DFT results

LDA (VWN) gives CsNa2As (R3m) a density of states within about 0.2 eV of the Fermi level of 0.298 states/eV per atom and a mean Fermi velocity of 1.285 10⁵ m/s.

MS1 predicts that Ca3Cu2O5 (Immm) ((010)-plane biaxial strain: +1%) has a density of states within about 0.2 eV of the Fermi level of 0.234 states/eV per atom.

MS-B86bl predicts that YbMn2Pb2 (I4/mmm) (remark: not the ground state; doubtful: it relaxed to a cell whose proportions differ from the given one's by over 8%; 4f moments left out) has a density of states within about 0.2 eV of the Fermi level of 0.505 states/eV per atom, a spin polarisation near the Fermi level of -17.75 % and a largest spin moment on one atom of 4.054 μB.

r²SCAN predicts that Au5Cu4Bi (P3m1) has a density of states within about 0.2 eV of the Fermi level of 0.324 states/eV per atom.

r²SCAN predicts that ZrScAg8 (C2/m) has a density of states within about 0.2 eV of the Fermi level of 0.476 states/eV per atom.

vdW-DF-cx gives RhPdIn2 (P4/mmm) (started as P4/mmm (form 2)) a density of states within about 0.2 eV of the Fermi level of 0.515 states/eV per atom and a mean Fermi velocity of 5.017 10⁵ m/s.

LDA predicts that BaMgCu (P4/nmm) (lattice fixed to that of BaMgAu) has a density of states within about 0.2 eV of the Fermi level of 0.801 states/eV per atom.

GGA-PBEsol gives Mg4Au3Al (R-3m) a density of states within about 0.2 eV of the Fermi level of 0.275 states/eV per atom.

LDA gives Ag4Ir5 (I4/mmm) a density of states within about 0.2 eV of the Fermi level of 0.733 states/eV per atom.

HSE predicts that In2NiAu3Sn3 (P3m1) has a density of states within about 0.2 eV of the Fermi level of 0.353 states/eV per atom.

LDA predicts that CaIr5 (P6/mmm) (lattice fixed to that of CaCo5) has a density of states within about 0.2 eV of the Fermi level of 0.994 states/eV per atom.

r²SCAN predicts that TaS2 (R-3m) (at 6 GPa) has a density of states within about 0.2 eV of the Fermi level of 0.457 states/eV per atom and a mean Fermi velocity of 5.765 10⁵ m/s.